Calculated properties

transition state of the gas-phase oxygen transfer Rh(acac) + N2O → RhO(acac) + N2, triplet path; acac: acetylacetonate
functional: ωB97X-D3(BJ)
Nα − Nβ on the first reactant fragment: 1.66

protonolysis reaction BBr₂F(g) + HF(g) → BBrF₂(g) + HBr(g)
functional: transition-state theory with Eckart tunneling on ωB97M-V//ωB97X-D3(BJ)
remark: this method missed its lab check on rates
log10 of the reaction efficiency k/k_coll at 100 °C in the high-pressure limit: -9.9
log10 of the reaction efficiency k/k_coll at 200 °C in the high-pressure limit: -8.6
log10 of the reaction efficiency k/k_coll at 300 °C in the high-pressure limit: -7.8
log10 of the reaction efficiency k/k_coll at 400 °C in the high-pressure limit: -7.1

Cl at the Ru(0001)/Ta-terminated WC-type TaN(0001) coincidence interface, lowest-energy site, one solute atom per 1.01 nm², 16:13 surface unit cell match, twist angle 13.9°, TaN strain 2.2% and 2.2%
functional: r²SCAN
remark: an idealized interface, with no sites tried inside the TaN
solute-to-nearest-Ru distance for the Cl solute: 2.32 Å
solute-to-nearest-Ta distance for the Cl solute: 2.52 Å
q_Bader of the Cl solute: -0.63 e
Hirshfeld magnetic moment of the chlorine solute: 0.00 μ_B
Cl solute Voronoi volume: 14.2 Å^3

aluminum nitride AlN, (Ca_Al–Ca_Al) defect complex, charge 0, spin 1, about C1 symmetry, nucleus: Ca with 4 N at 2.18 to 2.25 Å, part of the defect, 2.21 Å from the atom with the most spin
functional: DD-PBE0 on HSE06 geometries
⁴³Ca nuclear quadrupole coupling constant: -3.31 MHz
Voronoi atomic spin population ρ: 0.046 electrons

Si dangling bond back-bonded to three Si atoms near the HfSiO₄/Si(001) interface, 0.6 Å into the Si from interface 1, the upper (001) face of Si against HfSiO4, total charge 0, reaction: Si• + H2S → Si-SH + H
functional: HISS
remark: one path at one site in one model; the released atom ends up bonded, not free; an end point may not be fully relaxed; the path dips below its start; not checked against measurements
initial-state energy relative to the isolated neutral dangling bond and gas-phase H₂S: 0.55 eV

amorphous In-Ga-Zn-O (In:Ga:Zn = 2:3:1), In atom (neighbours O at 2.07, 2.19, 2.24, 2.29, 2.48 and 2.63 Å; H at 1.91 Å; nearest metal Ga at 3.20 Å; 1.91 Å from the defect) at an O vacancy holding one H (charge +1; as H on metal; the missing O was bonded to 3 In and 1 Ga; nearest metals In at 2.3 Å, In at 2.4 Å, Ga at 2.4 Å, In at 2.5 Å and Ga at 2.8 Å)
functional: LAK on r²SCAN geometries
remark: such values missed their lab check, which had only other elements; a learned potential made the glass; the sign means little, as η is near 1
¹¹⁵In C_Q: -208 MHz
quadrupolar asymmetry parameter ηQ: 0.93

amorphous In-Ga-Zn oxide (In:Ga:Zn = 2:1:3), O atom (bonded to 2 In and 2 Zn; 3.59 Å from the defect) at interstitial H (charge -1; as H on metal; nearest metals Zn at 1.9 Å, In at 1.9 Å, Zn at 2.1 Å, Zn at 2.2 Å and In at 3.4 Å)
functional: r²SCAN
remark: not checked against measurements; a learned potential made the glass; usually not the lowest form at this charge; includes a lasting rearrangement of the glass; without the cell's charged background, about 0.2 eV higher per unit of positive charge; with the core hole its sign may differ
initial-state O 1s core-level shift (CLS) from the mean O binding energy in the defect-free film: -0.23 eV
initial-state O 1s core-level binding energy shift relative to the same atom in the defect-free structure: -0.06 eV

zircon (ZrSiO₄), (F_O–N_O) defect complex, charge -1, spin 1/2, about Cs symmetry, nucleus: N with 1 Si at 1.63 Å and 2 Zr at 2.06 to 2.15 Å, part of the defect, 4.63 Å from the atom with the most spin
functional: PBEsol on HSE06 geometries
remark: this charge is never the stable one
¹⁴N isotropic hyperfine coupling constant: -0.02 MHz
axial part b of the ¹⁴N hyperfine interaction (A∥ = a_iso + 2b): 0.03 MHz
¹⁴N quadrupole coupling constant e²qQ/h: 0.54 MHz
Voronoi atomic spin population ρ: 0.000 electrons

Si–Si bond scission in SiH₃-SiH₃ (Si cluster model) by aqueous NH₂O⁻, 3 additional explicit water molecules, 1 M etchant, associative mechanism
functional: DLPNO-CCSD(T)/CBS//B3LYP-D4 plus ωB97M-V/SMD solvation
remark: this method missed its lab check
Gibbs energy of activation at 25 °C taken as the largest increase from the reactants or any preceding minimum: 49.1 kJ mol⁻¹
lg(k/s⁻¹) per bond from Eyring theory at 25 °C and c(etchant) = 1 mol/L: 4.2

bare 4H-SiC(11-20), C atom (in C4H12NSi; bonded to 3 H and N; one of 2 alike) of reacted SiMe3(NMe2) (split into C4H12NSi (on C and Si) and CH3 (on Si)), coverage 0.93 per nm²
functional: r²SCAN ΔSCF on r²SCAN+rVV10 geometries
remark: not checked against measurements; other products may be lower
shift in carbon 1s binding energy from its value for C bonded to 3 H and one N in N,N-dimethyltrimethylsilylamine vapour: 0.01 eV
C 1s core-electron binding-energy shift excluding final-state relaxation, relative to C coordinated by 3 H and N in gas-phase SiMe₃(NMe₂): 1.74 eV
electronic relaxation component of the C 1s core-electron binding energy (CEBE) shift from C coordinated by 3 H and one N in gas-phase N,N-dimethyltrimethylsilylamine: -1.73 eV

(0001) face of bare titanium, ordered monolayer of the thiol C18H38S (R-SH → RS* + ½ H2, R = octadecyl), 3.85 molecules per square nanometre, with 2 in the computational cell
functional: rev-vdW-DF2
remark: this kind of calculation missed its lab check; r2SCAN+rVV10's magnetism here may be an artefact; such tilts were far too large; without spin, though the layer may be magnetic
mean tilt angle θ of the tails relative to the surface normal: 50 deg

aniline adsorbed on α-quartz SiO2(10-10) with 7.6 vicinal silanols per nm², not dissociated, surface concentration 0.76E14 cm-2
functional: r²SCAN+rVV10
remark: this method missed its lab check
adsorption energy (negative if bound): -0.78 eV